trigonal SrMg₂As₂ in P-3m1
functional: GGA-PBE
theoretical direct band gap: 1.48 eV

hexagonal NaNi₃BAs in P6/mmm
functional: r²SCAN
average volume per atom: 12.7 Å^3/atom

rhombohedral La₂GeBr₂ in R-3m
functional: HSE06
theoretical E_gap: 0.76 eV

rhombohedral CuReO₄ in R3
functional: r²SCAN
net magnetization: 0.00 μB/atom

hexagonal LaCuP in P6₃/mmc
functional: LDA
net magnetization: 0.00 μB/atom

hexagonal Li₂Pd in P6/mmm
functional: GGA-PBE
ΔEf: -0.38 eV/atom

tetragonal Mn₂CoPdN in P4/mmm
functional: r²SCAN
ΔEf: -0.39 eV/atom

monoclinic Cs₃CuBi₂ in C2/m
functional: r²SCAN
average volume per atom: 47.2 Å^3/atom

tetragonal KTlLaNbO₅ in P4/nmm
functional: r²SCAN
average volume per atom: 17.3 Å^3/atom

monoclinic Fe₃Sb₂O₁₀ in C2
functional: r2SCAN+U
maximum local moment m_max: 3.99 μB
saturation magnetization: 0.00 T
FM stabilisation energy against the most favourable competing order: -51 meV per magnetic atom

trigonal V₃B₂S₂ in P-3m1
functional: GGA-PBE
density ρ: 5.22 g/cc
signed distance to the hull of all other phases (positive above): 105 meV atom⁻¹
atomization energy per atom: 5.79 eV/atom
density of states at the Fermi level: 0.62 per eV per atom

orthorhombic Mn₂SiTe₄ in Pccm
functional: r2SCAN+rVV10
theoretical E_gap: 0.89 eV